Compound & Space group & Functional & Modulus of rigidity (G) [GPa] & Young's modulus [GPa] \\
\hline
MgMo$_{2}$O$_{5}$ & Cmcm & DFT-r2SCAN & 55 & 147 \\